freestanding HfO2 membrane with (011) faces and 8 cation layers, derived from the polar oIII polymorph (Pca2_1), polar axis c, in-plane lattice relaxed, with areas as cut, with 1 × (OH⁻ added on the positive face and H⁺ added on the negative face) per 37 Å² cell
functional: r²SCAN+rVV10
remark: not checked against measurements
lower principal in-plane strain from the bulk's lattice (positive if tensile): -2.28 %
higher principal in-plane strain from the bulk's lattice (positive if tensile): 0.67 %
energy gained by relaxing the in-plane lattice: 13.3 meV per cation